1. Ti₃SiO₈ (space group No. 8), neutral O vacancy (V(O)) (site 3 of 8), vs. pure elements, 36 atoms/cell: hybrid DFT (HSE06) (remark: doubtful: it includes the strain energy of another functional's geometry) formation energy 5.6 eV
2. K3Nb2BiO9 (space group P-3m1), neutral Nb vacancy, 30-atom cell, from the pure elements: MACE-MPA-0+D3(BJ) (machine-learned potential) (remark: doubtful) formation energy 16.2 eV
3. Mg-Pd-Zn compound MgPd₆Zn₅ (space group No. 65), neutral antisite Mg on the Zn sublattice (Mg(Zn)) (site 3 of 3), vs. pure elements, 36 atoms/cell: r2SCAN+SOC (remark: doubtful: it includes the strain energy of another functional's geometry) formation energy -0.3 eV
4. In₅AlP₄Sb₂ (space group No. 25), neutral antisite Sb on the In sublattice (Sb(In)) (next to 3 P and 1 Sb), vs. pure elements, 24 atoms/cell: DFT (PBEsol) formation energy 1.7 eV
5. nickel copper silicide Ni₉CuSi₂ (space group No. 123), neutral Ni vacancy (V(Ni)) (site 4 of 4), vs. pure elements, 48 atoms/cell: DFT (PBEsol) formation energy 1.5 eV
6. Ir-Cu-Al compound IrCuAl₂ (space group No. 67), neutral Al vacancy (V(Al)) (14-fold site), vs. pure elements, 32 atoms/cell: DFT (PBEsol) formation energy 2.9 eV
7. Y2SSe2 (space group Immm), neutral Se-on-S antisite, 35-atom cell, from the pure elements: PET-MAD-S 1.6 (machine-learned potential) formation energy 0.4 eV
8. titanium indium sulfide Ti₂InS (space group No. 160), neutral O in an interstitial position (Oᵢ), vs. pure elements, 28 atoms/cell: DFT (LDA) (remark: doubtful: it includes the strain energy of another functional's geometry) formation energy -3.7 eV